the RPA on formation and cohesion (on r2SCAN's orbitals) run on rhombohedral SiP₂O₇ (R3̄, #148) finished: RPA formation energy = -2.48 eV atom⁻¹, cohesive energy in the random-phase approximation = 5.32 eV atom⁻¹
the RPA on formation and cohesion (on r2SCAN's orbitals) run on tetragonal MnCu (P4/mmm, #123) (remark: from α-Mn) finished: RPA formation energy = -0.06 eV atom⁻¹